{"compound": "Ba3Gd(BO3)3", "space_group": "R-3", "method": "r2SCAN meta-GGA", "volume magnetization μ_0M [T]": 0.35}